DFT results

* amorphous phase of In-Ga-Zn-O with 2:3:1 cation stoichiometry, O atom (neighbours Ga at 2.05 Å (which has 5 O), In at 2.14 Å (5 O), In at 2.16 Å (6 O), In at 2.25 Å (4 O); 5.12 Å from the defect) at an O vacancy holding one H (charge 0; as H on metal; the missing O was bonded to 1 In and 2 Ga; nearest metals In at 2.0 Å, Zn at 2.2 Å, In at 3.1 Å, Ga at 3.2 Å and Ga at 3.2 Å): r2SCAN (remark: not checked against measurements; a learned potential made the glass; this form is never the stable one in HSE06) oxygen-17 isotropic hyperfine coupling (HFC) -68.3 MHz, oxygen-17 principal hyperfine parameter A of smallest magnitude -56.3 MHz, intermediate-magnitude ¹⁷O A-tensor principal component -56.5 MHz, ¹⁷O hyperfine principal value (largest in magnitude) -92.2 MHz
* clean Ru(0001) surface, dichlorobis(cyclopentadienyl)hafnium adsorbed on a full inhibitor layer of butanethiol (bound by BuSH → C4H9S* + ½ H2; 5.7 per nm²), less one molecule per cell,, at a gas pressure of 10 Pa, in a 1.57 nm² simulation cell: transition-state theory on r²SCAN+rVV10 (remark: not checked against measurements; with estimated vibrations) log10 of the equilibrium fractional coverage by the intact molecule at 250 °C, ignoring reactions -8.8
* O-site vacancy at the (010)-plane 180° domain wall in Pca2₁ orthorhombic HfO2, DW type: locally Pbca with tetragonal pattern inverted and no polar-layer offset, charge: +1, defect position in nonpolar parent cell: (0.25, 0.75, 0.25), site: 3-fold O, DW area per defect: 53 Å², DW motion: O through the cation plane: r²SCAN+rVV10 (remark: not checked against measurements) barrier to domain-wall motion in the defect-free reference, same wall area 0.826 eV
* Sc2RuSi2 (space group C2/m), r²SCAN geometry, b < c < a setting: r2SCAN Fermi velocity averaged over the Fermi surface 2.48 ×10⁵ m/s
* single Cu adatom on the Mo(110) surface whose outermost layer is one-quarter Ir: r²SCAN+rVV10 (remark: the added element's arrangement is assumed) adatom–Mo bond length (shortest) at the lowest-barrier diffusion transition state 2.46 Å, vertical distance above the clean surface's outermost atom at the saddle of the minimum-barrier hop 1.96 Å, Bader charge at the saddle point for the most favorable hop -0.19 e, abs(μ_spin) on the adatom (Hirshfeld, easiest-hop saddle) 0.00 μ_B
* an isolated pair of neutral Te and W atoms, lowest electronic state found, relative to the separate atoms: scalar-relativistic MP2 (remark: not checked against measurements; lacks spin-orbit coupling, which matters here; less sure, as one determinant describes the pair poorly) pair potential V(r) at r = 2 Å -0.090 eV, pair potential V(r) at r = 2.2 Å -2.362 eV
* 2H-tungsten disulfide, B_S defect, atoms exchanged with reservoirs of the pure elements: rev-vdW-DF2 with HSE06 band edges (remark: not checked against measurements) formation energy ΔE_f with the Fermi level at the center of the bandgap 3.64 eV, most stable charge state with the Fermi level at midgap -1 e
* amorphous In-Ga-Zn oxide (In:Ga:Zn = 2:2:1), In atom (bonded to 6 O; 3.49 Å from the defect) at interstitial H (charge -1; as H on metal; nearest metals In at 1.9 Å, In at 2.0 Å, Ga at 2.6 Å, Ga at 3.1 Å and In at 3.1 Å): r2SCAN (remark: not checked against measurements; a learned potential made the glass; usually not the lowest form at this charge; without the cell's charged background, about 0.2 eV higher per unit of positive charge; with the core hole its sign may differ) initial-state contribution to the In 1s binding energy shift from the average over In atoms in the defect-free film -0.38 eV, initial-state In 1s core-level binding energy shift relative to the same atom in the defect-free structure -0.56 eV
* H interstitial in amorphous In-Ga-Zn-O (In:Ga:Zn = 1:2:1), sample #7, 171 atoms: HISS + transition-state theory with r²SCAN prefactors (remark: a learned potential made the glass; the activation energy is too high, to judge by measurements) lg(D / cm² s⁻¹) at 100 °C for q = +1 -16.8, lg(D / cm² s⁻¹) at 200 °C for q = +1 -13.5, lg(D / cm² s⁻¹) at 300 °C for q = +1 -11.4, lg(D / cm² s⁻¹) at 400 °C for q = +1 -10.0
* α-germanium telluride, Ar_i defect, growth conditions chosen to minimise the dopant's formation energy, Ar chemical potential 0 eV referenced to the element: r²SCAN+rVV10 with HSE06 band edges (remark: a lower state may be missing; not converged with the cell's size; not checked against measurements) formation energy at the VBM for charge state -1 3.32 eV
* beta-silicon nitride, v_N–H_i, charge -3, spin 1/2, on the N site with 3 Si at a mean 1.74 Å, about Cs symmetry, nucleus: Si with 1 H at 1.57 Å, 3 N at 1.96 to 2.06 Å and 2 Si at 2.38 Å, with the most spin: PBEsol on HSE06 geometries ∫(ρ↑ − ρ↓) dV over the atom's Voronoi cell 0.183 electrons
* InGaZnO4 (amorphous, low density, 4.75 g/cm³), O atom (bonded to 2 In, 1 Ga and 1 Zn; 3.52 Å from the defect) at interstitial H (charge +1; as a hydroxyl; nearest metals Ga at 2.5 Å, In at 2.8 Å, In at 2.9 Å, In at 3.0 Å and In at 3.0 Å): r2SCAN (remark: not checked against measurements; a learned potential made the glass; includes a lasting rearrangement of the glass; without the cell's charged background, about 0.2 eV higher per unit of positive charge; with the core hole its sign may differ) initial-state contribution to the O 1s binding energy shift from the average over O atoms in the defect-free film 0.02 eV, initial-state O 1s core-level binding energy shift relative to the same atom in the defect-free structure -0.15 eV
* gaseous SiF2ClBr, name: bromochlorodifluorosilane: B2GP-PLYP-D3(BJ)//ωB97X-D3(BJ) (remark: not checked against measurements) adiabatic electron affinity EA_ad 0.66 eV, vertical detachment energy of the anion 2.81 eV
* amorphous In-Ga-Zn oxide (In:Ga:Zn = 5:1:3), O atom (neighbours Ga at 1.84 Å (which has 4 O), In at 2.18 Å (6 O), In at 2.20 Å (6 O), Zn at 2.21 Å (4 O)), defect-free, quenched sample 1: LAK ΔSCF on r²SCAN geometries (remark: not checked against measurements; a learned potential made the glass) O 1s core-level binding energy shift relative to the O average in the defect-free film 0.62 eV
* the gas-phase protolysis Pt(CH2CHCH2)2 + N2H4 → Pt(CH2CHCH2)(NH2NH) + CH3CHCH2: r²SCAN-D4//ωB97X-D3(BJ) (remark: the same calculation in ωB97M-V missed its lab check on transition metals' reaction enthalpies) enthalpy change of the reaction at 298 K 29.8 kJ/mol
* AlN (aluminum nitride), C_i defect, minimum-energy configuration at every charge state: DD-r²SCAN (remark: the spin is unsure; not checked against measurements) Ω_rel at q = 0 13.0 Å³, slope of the defect formation energy versus biaxial strain in the (001) plane (tensile positive) for charge state 0 -256 meV/%, lowest slope of formation energy vs. tensile strain among defect orientations, uniaxial stress along [100], charge 0 -106 meV/%, highest slope of formation energy vs. tensile strain among defect orientations, uniaxial stress along [100], charge 0 -61 meV/%
* N on O's site in amorphous In-Ga oxide (In:Ga = 1:2), at an O site originally bonded to Ga at 1.79 Å, Ga at 1.83 Å: r2SCAN (remark: a learned potential made the glass; not checked against measurements, and a related check on crystals missed; one site in one model) energy of reaction of ½N2 with the oxygen vacancy of charge 0 to give a filled site of charge -1 (Fermi level at the bottom of the conduction band, negative if energetically favourable) 0.83 eV, energy of reaction of ½N2 with the oxygen vacancy of charge +2 to give a filled site of charge -1 (Fermi level at the bottom of the conduction band, negative if energetically favourable) -1.15 eV
* Nb5Pt3O (space group P6_3/mcm), structure optimized with r2SCAN: HSE06 + Boltzmann transport with a constant mean free path (remark: not checked against measurements) Δρ_⊥/ρ_0 (orbital, averaged over three axes, Bλ = 100 T·nm) 5.8 %, Δρ_⊥/ρ_0 (orbital, averaged over three axes, Bλ = 1000 T·nm) 120 %, three-axis-averaged longitudinal orbital magnetoresistance at Bλ = 100 T·nm 2.9 %, three-axis-averaged longitudinal orbital magnetoresistance at Bλ = 1000 T·nm 41 %
* the aqueous cleavage of the Ge-Sn bond of GeH3-SnH3 (a cluster model of GeSn) by F⁻, 3 further explicit waters, etchant at 1 mol/L, direct path with no adduct: PBE0-D3(BJ)/SMD//B3LYP-D4 (remark: this method missed its lab check) ΔG of the reactant complex vs. separated reactants (25 °C) 32.3 kJ/mol, Gibbs energy of the first transition state relative to the separated reactants (Ge-F forms, Ge-O forms and Ge-Sn breaks, 25 °C) 125.5 kJ/mol, G_rel of the intermediate after bond scission and attachment of a new group to the center (25 °C, reference: separated reactants) 107.6 kJ/mol, Gibbs free energy of the second transition state (H transfer) relative to the separated reactants at 25 °C 146.1 kJ/mol, Gibbs free energy of the product complex relative to the separated reactants at 25 °C 91.4 kJ/mol
* Co (cobalt) (space group Fm-3m), free-standing (100) slab, 0.69 nm thick,, 4-atomic-layer film with current flowing along [011] at 300 K: PBEsol (remark: not checked against measurements; a lower magnetic state may have been missed) Sharvin conductance per unit width with E_F shifted by -0.2 eV 14.3 G₀/nm, Sharvin conductance per unit width with E_F shifted by -0.1 eV 13.6 G₀/nm, Sharvin conductance per unit width with E_F shifted by +0.1 eV 14.4 G₀/nm, Sharvin conductance per unit width with E_F shifted by +0.2 eV 14.9 G₀/nm
* reaction 3 Mo(CO)6(g) + SiH3CH3(g) → Mo3Si(s) + 18 CO(g) + H2(g) + CH4(g): rev-vdW-DF2 (remark: this method missed its lab check, putting depositions too far uphill) ΔE_elec of reaction 13.55 eV, thermodynamic driving force as ΔG of reaction at 200 °C, each gas at 1 bar 1.87 eV, thermodynamic driving force as ΔG of reaction at 300 °C, each gas at 1 bar -0.36 eV, thermodynamic driving force as ΔG of reaction at 400 °C, each gas at 1 bar -2.55 eV
* α-cristobalite SiO2(101) surface with a single-silanol density of 4.9 nm⁻², reaction O-Hf(NEt2)3* + H2O + H2O → O-Hf(NEt2)2(OH)* + HNEt2 + H2O (co-reactant's ligand exchange; following O-H* + Hf(NEt2)4 → O-Hf(NEt2)3* + HNEt2; the grafted Hf is bonded to one O and one OH of the surface), 1.63 nm² simulation cell: RPBE//r²SCAN+rVV10 (remark: r2SCAN+rVV10 missed its lab check on barriers; a barrierless path may exist; a higher saddle may lie on the way; a lower path may exist) activation barrier relative to the adsorbed state 0.71 eV, apparent activation energy (TS relative to the separated reactants) 0.08 eV
* B-tantala, Y_Ta defect, atoms exchanged with reservoirs of the pure elements: rev-vdW-DF2 with HSE06 band edges (remark: not checked against measurements) formation energy ΔE_f with the Fermi level at the center of the bandgap 1.02 eV, most stable charge state with the Fermi level at midgap -2 e
* wet-etch reaction in which aqueous F⁻ breaks the Si-H bond of a Si(GeH3)(SiH3)2-H cluster modeling SiGe, 3 additional explicit H₂O, etchant at 1 mol L⁻¹, associative reaction path: ωB97M-V/SMD//B3LYP-D4 (remark: this method missed its lab check; the change with temperature is unreliable) free energy of activation ΔG_act (80 °C, max. rise from reactants or any prior minimum) 141.4 kJ/mol, decadic logarithm of the Eyring–Polanyi rate per bond in s⁻¹ at 80 °C with etchant at 1 mol dm⁻³ -8.0